Calculated properties

Formula, System, Method, Remark, Change in the ferromagnetic slab's spin moment on coating [μB per molecule]
bare (111)-oriented nickel surface, "ordered monolayer of the carboxylic acid C9H18O2 (R-COOH → RCOO* + ½ H2, R = octyl), grafting density 4.81 molecules/nm², 1 per simulation cell", rev-vdW-DF2, not checked against measurements; uncertain by about 0.2 μB, 0.2